Simulation summary

1. BaIrNiSi2 [I-4m2]: BEEF-vdW density of states N(E) averaged over approximately E<sub>F</sub> ± 0.4 eV 0.543 states/eV per atom